With r2SCAN+rVV10, we obtain for Ge1 Sb4 Te4 (P3̄m1) a states at the Fermi level of 0.033 per eV per atom.